Computed values

harmonic transition-state theory on RPBE//rev-vdW-DF2 run on reaction of adsorbed cyclo[CCH(O)CHCHCHCH2] with adsorbed O to adsorbed cyclo[CCH(O)CHCHCHCH] and OH on Rh(211) finished: log10(kf/s⁻¹) at 200 °C, per site at unit coverages = -2.0, log10(kf/s⁻¹) at 300 °C, per site at unit coverages = 0.6, log10(kf/s⁻¹) at 400 °C, per site at unit coverages = 2.5, log10 of the site-normalized backward rate constant in s⁻¹ at unit coverages, 300 °C = -3.2
harmonic transition-state theory on r2SCAN+rVV10//rev-vdW-DF2 run on Cl loss from SiClF2* to give SiF2* and Cl* on the Si-terminated (10-11) facet of hexagonal-phase MoSi2 (remark: the same calculation in rev-vdW-DF2 missed its lab check on barriers; the saddle has no imaginary mode on a rigid slab) finished: log10 of the forward rate constant in s⁻¹ at 200 °C = 11.1, log10 of the forward rate constant in s⁻¹ at 300 °C = 11.3, log10 of the forward rate constant in s⁻¹ at 400 °C = 11.5, log10 of the site-normalized backward rate constant in s⁻¹ at unit coverages, 300 °C = 5.9
harmonic transition-state theory on r2SCAN+rVV10//rev-vdW-DF2 run on reaction Ru(PhEt)(chd)* → Ru(chd)* + PhEt* on Ru(0001) precovered with 0.6 PhEt per nm², 1.59 nm² cell, PhEt: ethylbenzene, chd: 1,3-cyclohexadiene (remark: the same calculation in rev-vdW-DF2 missed its lab check on clean surfaces' barriers; DFT didn't follow the whole path; may be too fast, as any rise to the separated fragments isn't counted) finished: log10 of the forward rate constant in s⁻¹ at 200 °C = 2.6, log10 of the forward rate constant in s⁻¹ at 300 °C = 4.4, log10 of the forward rate constant in s⁻¹ at 400 °C = 5.6
harmonic transition-state theory on r2SCAN+rVV10//rev-vdW-DF2 run on the reaction HCHO* → HCO* + H* on Hf/N-terminated HfN(100) (remark: the same calculation in rev-vdW-DF2 missed its lab check on barriers; the program warned about an electronic state) finished: log10 of the forward rate constant in s⁻¹ at 200 °C = 2.4, log10 of the forward rate constant in s⁻¹ at 300 °C = 4.2, log10 of the forward rate constant in s⁻¹ at 400 °C = 5.6, log10 of the site-normalized backward rate constant in s⁻¹ at unit coverages, 300 °C = 8.0, log10 of the reaction probability per incident gas molecule at 300 °C = 0.0